Calculated properties

scalar-relativistic r2SCAN predicts that the Si–Ag pair (neutral atoms, isolated) (energetically lowest electronic state obtained) has an energy of the next electron configuration found above the lowest (1.4 Å apart) of 0.18 eV, an energy of the next electron configuration found above the lowest (1.6 Å apart) of 0.14 eV, an energy of the next electron configuration found above the lowest (1.8 Å apart) of 0.33 eV, an energy of the next electron configuration found above the lowest (2 Å apart) of 0.45 eV and an energy of the next electron configuration found above the lowest (2.2 Å apart) of 0.51 eV.
scalar-relativistic r2SCAN gives the Sc–I pair (neutral atoms, isolated) (energetically lowest electronic state obtained) an energy of the next electron configuration found above the lowest (1.3 Å apart) of 0.12 eV, an energy of the next electron configuration found above the lowest (1.4 Å apart) of 0.42 eV, an energy of the next electron configuration found above the lowest (1.5 Å apart) of 0.55 eV, an energy of the next electron configuration found above the lowest (1.6 Å apart) of 0.04 eV, an energy of the next electron configuration found above the lowest (1.8 Å apart) of 0.19 eV and an energy of the next electron configuration found above the lowest (2 Å apart) of 0.08 eV.